DFT results

| compound | case | functional | remark | result |
|---|---|---|---|---|
| Pt in place of one Cu atom 2.1 Å below the Cu(111) surface | - | BEEF-vdW on rescaled rev-vdW-DF2 geometries | the same calculation in rev-vdW-DF2 missed its lab check on pure metals | formation energy of substitutional Pt on the Cu site (referenced to the elemental solids) -0.49 eV; seg. energy (ref. like site at depth 4.1 Å, negative favors this site) 0.11 eV |
| Zn substituting for one Si atom in the top layer of the Ni/Si-terminated NiSi(111) surface | lattice parameters b < a < c | RPBE on rescaled rev-vdW-DF2 geometries | the same calculation in rev-vdW-DF2 missed its lab check on pure metals | formation energy of substitutional Zn on the Si site (referenced to the elemental solids) 0.13 eV; seg. energy (ref. like site at depth 4.9 Å, negative favors this site) -0.50 eV |
| F in place of one Si atom in the top plane of the Si/Ti-terminated C54-TiSi2(131) surface | axes a < b < c, F relaxes off the site | RPBE on rescaled rev-vdW-DF2 geometries | the same calculation in rev-vdW-DF2 missed its lab check on pure metals | substitution energy ΔE_sub (F source: HF gas minus 0.5 H2, Si sink: solid Si) -1.35 eV; seg. energy (ref. like site at depth 4.6 Å, negative favors this site) -3.59 eV |
| Mo(110) slab with a single C-for-Mo substitution at 4.4 Å depth | C displaced from the lattice site after relaxation | rev-vdW-DF2 | this method missed its lab check on pure metals | substitution energy of C for Mo (C referenced to gas-phase CH4 minus 2 H2, Mo to solid Mo) 3.62 eV |
| one Hf-for-Si substitution 4.4 Å deep in tetragonal MoSi2(112) with Si termination | - | BEEF-vdW on rescaled rev-vdW-DF2 geometries | the same calculation in rev-vdW-DF2 missed its lab check on pure metals | formation energy of substitutional Hf on the Si site (referenced to the elemental solids) 1.17 eV |
| Ta in place of one Ru atom in the top plane of the stepped Ru(10-15) surface | - | rev-vdW-DF2 | this method missed its lab check on pure metals | formation energy of substitutional Ta on the Ru site (referenced to the elemental solids) -0.96 eV; seg. energy (ref. like site at depth 3.9 Å, negative favors this site) -0.09 eV |
| B_Al in Al3Ti(110) (Al termination, depth 1.1 Å) | B displaced from the lattice site after relaxation | RPBE on rescaled rev-vdW-DF2 geometries | the same calculation in rev-vdW-DF2 missed its lab check on pure metals | ΔE_sub (B from BH3(g) − 3/2 H2(g), Al to Al(s)) 1.26 eV; seg. energy (ref. like site at depth 4.0 Å, negative favors this site) 0.62 eV |
| C_Al in RuAl(100) (Al termination, depth 5.8 Å) | C displaced from the lattice site after relaxation | RPBE on rescaled rev-vdW-DF2 geometries | the same calculation in rev-vdW-DF2 missed its lab check on pure metals | substitution energy of C for Al (C referenced to gas-phase CH4 minus 2 H2, Al to solid Al) 5.11 eV |
| substitutional Rh on one Al site 4.7 Å below the Al-terminated θ-CuAl2(001) surface | - | rev-vdW-DF2 | this method missed its lab check on pure metals | formation energy of substitutional Rh on the Al site (referenced to the elemental solids) -0.84 eV |
| substitutional Ga at the Ta site 1.3 Å below the Al-terminated Al3Ta(110) surface | Ga displaced from the lattice site after relaxation | r2SCAN+rVV10 on rescaled rev-vdW-DF2 geometries | the same calculation in rev-vdW-DF2 missed its lab check on pure metals | ΔE_sub (Ga from GaH3(g) − 3/2 H2(g), Ta to Ta(s)) 0.25 eV; seg. energy (ref. like site at depth 4.0 Å, negative favors this site) -0.58 eV |